Computed values

With DFT-HSE06, we obtain for HfZrSe$_{4}$ (C2/m) a calculated monolayer band gap of 1.20 eV. Calculations on a neutral Se vacancy in Y(SeO4)F (C2/m) (Se-rich) with DFT-r2SCAN yield a formation energy of 6.0 eV. Calculations on a (10-10)-oriented Na$_{14}$Mn$_{2}$O$_{9}$ surface (P-3) (outermost layer Na, subsurface NaO, from the bulk band edges) with r2SCAN+U yield a valence band maximum below the vacuum level of 2.8 eV. Calculations on the In vacancy in indium orthoniobate (C2/m) (in the growth that favours it most) with r2SCAN with HSE06 band edges (remark: further charges may be stable) yield an energy of defect formation with the Fermi level at the gap centre of 2.85 eV. With DFT-r2SCAN, we obtain for a (11-20)-oriented Ca$_{10}$Al$_{6}$Ge$_{9}$ surface (R-3m) (outermost layer Ca, subsurface Ge, from the bulk band edges) a valence band maximum below the vacuum level of 3.5 eV. Calculations on Eu on Zn's site in Zn2GeSiN4 (P21) (site 2a at 0.08 0 0.37, in equilibrium with the phases into which the crystal would decompose) with r2SCAN with HSE06 band edges yield an energy of defect formation with the Fermi level at the gap centre of 2.73 eV. With DFT-HSE06, we obtain for the Na vacancy in Na$_{2}$Ge$_{3}$P$_{3}$ (C2/m) (site 4i at 0.17 0 0.36) (remark: further charges may be stable) a charge-state transition level (0/−) referenced to the VBM of 0.05 eV and a charge-state transition level (0/−) under the CBM of 1.67 eV. With DFT-HSE06, we obtain for B on Si's site next to interstitial F in α-quartz SiO2 (P3221) (remark: B_Si–F_i(0) can rearrange into a lower defect; B_Si–F_i can rearrange into a lower defect) a total magnetisation (charge state 0) of 0 μB.